According to r2SCAN, Sc substituting for Yb in YbIr2 in Fd-3m (1 in 8) has a substitutional energy of -0.3 eV.

At the r2SCAN level, Ge on the Zn site in chalcopyrite ZnSiAs2 (1 in 10) shows a substitutional energy of 2.5 eV.

According to HSE06, Hf on the Mo site (site 3 of 3) in intermetallic Ta6WMo5 in C2/m, no. 12 (1 in 10) (remark: doubtful: it includes the strain energy of another functional's geometry) has a substitutional energy of 1.0 eV.

According to HSE06, As on the Te site (site 1 of 3) in MgCd5Te6 (magnesium cadmium telluride) in P-4m2, no. 115 (1 in 12) (remark: doubtful: it includes the strain energy of another functional's geometry) has a substitutional energy of 2.0 eV.

According to PET-OMAD-S (machine-learned potential), Se on the Zn site in orthorhombic perovskite ZnGeO3 (1 in 8) has a substitutional energy of 4.5 eV.

At the r2SCAN level, Au on the Ag site (next to 12 Ag) in intermetallic ZrAg5 in C2/m, no. 12 (1 in 30) shows a substitutional energy of -0.2 eV.

At the r2SCAN+SOC level, Ga substituting for B (site 1 of 3) in YB4 in P4/mbm (1 in 32) shows a substitutional energy of 4.8 eV.

According to r2SCAN, Au on the Pb site (site 4 of 4) in Pb7S5Se2 in C2/m, no. 12 (1 in 21) has a substitutional energy of 2.2 eV.

At the r2SCAN level, C on the N site in Zr5Al3N (zirconium aluminum nitride) in P63/mcm, no. 193 (1 in 4) shows a substitutional energy of 2.0 eV.

At the PET-MAD-S 1.6 (machine-learned potential) level, Se substituting for S (next to 2 La and 4 Y) in La3Y5S8 in R-3m (1 in 16) shows a substitutional energy of 0.5 eV.

According to r2SCAN+SOC, Y on the Hf site in HfNb2C2 (hafnium niobium carbide) in C2/m, no. 12 (1 in 7) (remark: doubtful: it includes the strain energy of another functional's geometry) has a substitutional energy of 1.0 eV.

According to r2SCAN, Bi on the Mg site (site 2 of 3) in Mg3Cd3SSe5 in Cm, no. 8 (1 in 9) has a substitutional energy of 3.8 eV.

At the PBEsol level, Br on the Te site (next to 3 Hf) in a sheet of Hf3SnSe6Te2 (1 in 6) shows a substitutional energy of -1.3 eV.

At the PBEsol level, Ga substituting for Al (8-fold site) in Ir5ZnAl4 in P4/mmm (1 in 16) shows a substitutional energy of 1.1 eV.

According to N12, Ga on the Sn site in L12 Pd3Sn in Pm-3m, no. 221 (1 in 8) has a substitutional energy of 0.4 eV.

According to PBEsol, Ag on the Ni site (12-fold site) in Ca3Ni7B2 (calcium nickel boride) in C2/m, no. 12 (1 in 21) has a substitutional energy of 1.0 eV.